Simulation summary

Compound  Case  Theory  Remark  Result
polar orthorhombic (Pca21) HfO2 with Mg on 3.12% of the cation sites and compensating vacancies on 1.56% of the O sites  (111) film at +1% biaxial strain, one quasi-random Hf31MgO63 cell, single domain, axis 1 the long one and 3 along the polarization as counted from fluorite  DFT (LDA)  not checked against measurements  elastic tensor component C11 378 GPa; elastic tensor component C22 396 GPa; elastic tensor component C33 395 GPa; elastic tensor component C23 131 GPa; elastic tensor component C13 117 GPa; elastic tensor component C12 146 GPa
gallium-doped wurtzite AlN (83.3% of cation sites)  zero stress, single Ga40Al8N48 SQS, monodomain state  DFT-HSE06  not checked against measurements  elastic tensor component C11 373 GPa; elastic tensor component C12 135 GPa; elastic tensor component C13 99 GPa; elastic tensor component C33 403 GPa; elastic tensor component C44 103 GPa
wurtzite AlN with Zn on 16.7% of the cation sites and Hf on 16.7% of the cation sites  (0001) film at -3% biaxial strain, one quasi-random Al32Zn8Hf8N48 cell, single domain  DFT (LDA)  not checked against measurements  elastic tensor component C11 343 GPa; elastic tensor component C12 171 GPa; elastic tensor component C13 135 GPa; elastic tensor component C33 329 GPa; elastic tensor component C44 72 GPa
wurtzite Al0.75Sc0.25N doped with O (6.25% of anion sites), charge-compensated by cation vacancies (2.08% of cation sites)  film orientation (0001), 0% biaxial strain, single quasi-random Al35Sc12N45O3 supercell, mono-domain  r2SCAN+rVV10  not checked against measurements  elastic tensor component C11 317 GPa; elastic tensor component C12 145 GPa; elastic tensor component C13 121 GPa; elastic tensor component C33 251 GPa; elastic tensor component C44 101 GPa
lanthanum-doped wurtzite AlN (16.7% of cation sites)  film orientation (0001), -1% biaxial strain, single quasi-random Al40La8N48 supercell, mono-domain  DFT-r2SCAN  not checked against measurements  elastic tensor component C11 297 GPa; elastic tensor component C12 142 GPa; elastic tensor component C13 106 GPa; elastic tensor component C33 321 GPa; elastic tensor component C44 78 GPa
polar orthorhombic (Pca21) ZrO2 with Ce on 25% of the cation sites  stress-free, one quasi-random Zr24Ce8O64 cell, single domain, axis 1 the long one and 3 along the polarization as counted from fluorite  DFT-r2SCAN  not checked against measurements; the polar phase is strongly distorted  elastic tensor component C11 296 GPa; elastic tensor component C22 380 GPa; elastic tensor component C33 382 GPa; elastic tensor component C23 143 GPa; elastic tensor component C13 111 GPa; elastic tensor component C12 126 GPa
polar orthorhombic ZrO2 (space group Pca2_1) with 3.12% of the cations replaced by La and 3.12% by Ta  stress-free, one Zr30LaTaO64 SQS, monodomain, 1 = long axis, 3 = polarization direction with fluorite as the nonpolar reference  DFT-PBEsol  not checked against measurements  elastic tensor component C11 346 GPa; elastic tensor component C22 369 GPa; elastic tensor component C33 351 GPa; elastic tensor component C23 126 GPa; elastic tensor component C13 108 GPa; elastic tensor component C12 140 GPa
polar o-phase Hf0.5Zr0.5O2 (Pca2_1) doped with Al on 6.25% of cation sites, with 1.56% of the O sites vacant for charge compensation and a further 3.12% vacant uncompensated  stress-free, one Hf15Zr15Al2O61 SQS, monodomain, 1 = long axis, 3 = polarization direction with fluorite as the nonpolar reference  DFT-r2SCAN  not checked against measurements  elastic tensor component C11 320 GPa; elastic tensor component C22 374 GPa; elastic tensor component C33 362 GPa; elastic tensor component C23 123 GPa; elastic tensor component C13 90 GPa; elastic tensor component C12 124 GPa
wurtzite AlN doped with O (6.25% of anion sites), charge-compensated by cation vacancies (2.08% of cation sites)  (0001) film at +3% biaxial strain, Al47N45O3 cell, single domain  DFT (LDA)  not checked against measurements  elastic tensor component C11 329 GPa; elastic tensor component C12 99 GPa; elastic tensor component C13 110 GPa; elastic tensor component C33 257 GPa; elastic tensor component C44 122 GPa
polar o-ZrO2 with 6.25% of the cations replaced by Ge  (111) film with εxx = εyy = +1% in the film plane, one quasirandom Zr30Ge2O64 supercell, monodomain, index 1 for the long axis, index 3 for the polarization direction relative to fluorite  DFT-r2SCAN  not checked against measurements  elastic tensor component C11 243 GPa; elastic tensor component C22 360 GPa; elastic tensor component C33 369 GPa; elastic tensor component C23 126 GPa; elastic tensor component C13 68 GPa; elastic tensor component C12 94 GPa
polar orthorhombic (Pca21) Hf0.5Zr0.5O2 with Ce on 12.5% of the cation sites  (111) film at 0% biaxial strain, one quasi-random Hf14Zr14Ce4O64 cell, single domain, axis 1 the long one and 3 along the polarization as counted from fluorite  DFT-PBEsol  not checked against measurements  elastic tensor component C11 349 GPa; elastic tensor component C22 375 GPa; elastic tensor component C33 369 GPa; elastic tensor component C23 135 GPa; elastic tensor component C13 120 GPa; elastic tensor component C12 144 GPa
wurtzite Ga0.75Sc0.25N with La on 2.08% of the cation sites  stress-free, one quasi-random Ga35Sc12LaN48 cell, single domain  DFT-r2SCAN  not checked against measurements  elastic tensor component C11 287 GPa; elastic tensor component C12 135 GPa; elastic tensor component C13 115 GPa; elastic tensor component C33 261 GPa; elastic tensor component C44 77 GPa
gadolinium-doped wurtzite GaN (16.7% of cation sites)  film orientation (0001), -2% biaxial strain, single quasi-random Ga40Gd8N48 supercell, mono-domain  r2SCAN+rVV10  not checked against measurements  elastic tensor component C11 303 GPa; elastic tensor component C12 152 GPa; elastic tensor component C13 121 GPa; elastic tensor component C33 322 GPa; elastic tensor component C44 65 GPa
magnesium-doped wurtzite BeO (50% of cation sites)  zero stress, single Be24Mg24O48 SQS, monodomain state  r2SCAN+rVV10  not checked against measurements  elastic tensor component C11 241 GPa; elastic tensor component C12 117 GPa; elastic tensor component C13 117 GPa; elastic tensor component C33 190 GPa; elastic tensor component C44 92 GPa
polar orthorhombic Hf0.5Zr0.5O2 (space group Pca2_1) with 12.5% of the cations replaced by Sc and 12.5% by Ta  stress-free, one Hf12Zr12Sc4Ta4O64 SQS, monodomain, 1 = long axis, 3 = polarization direction with fluorite as the nonpolar reference  DFT-PBEsol  not checked against measurements  elastic tensor component C11 359 GPa; elastic tensor component C22 379 GPa; elastic tensor component C33 369 GPa; elastic tensor component C23 124 GPa; elastic tensor component C13 105 GPa; elastic tensor component C12 139 GPa
wurtzite ZnO alloyed with Li and Sc at 16.7% and 16.7% of the cation sites, respectively  zero stress, single Zn32Li8Sc8O48 SQS, monodomain state  DFT-r2SCAN  not checked against measurements  elastic tensor component C11 170 GPa; elastic tensor component C12 106 GPa; elastic tensor component C13 92 GPa; elastic tensor component C33 123 GPa; elastic tensor component C44 43 GPa